Calculated properties

chalcopyrite copper gallium telluride, temperature: 300, doping: 20 by a relaxation time of 10 fs in r²SCAN with spin-orbit coupling → maximum n-type power factor at 300 K (τ = 10 fs) 8.7 μW/(cm K²), power factor S²σ at optimal hole doping at 300 K for a relaxation time of 10 fs 5.0 μW/(cm K²)
SrCaSi [Pnma], temperature: 300, doping: 20 by a relaxation time of 10 fs in r²SCAN with spin-orbit coupling → maximum n-type power factor at 300 K (τ = 10 fs) 3.2 μW/(cm K²), power factor S²σ at optimal hole doping at 300 K for a relaxation time of 10 fs 12.6 μW/(cm K²)
LiTiPdGa [F-43m], temperature: 300, doping: 20 by a relaxation time of 10 fs in r²SCAN with spin-orbit coupling → maximum n-type power factor at 300 K (τ = 10 fs) 20.2 μW/(cm K²), power factor S²σ at optimal hole doping at 300 K for a relaxation time of 10 fs 47.0 μW/(cm K²)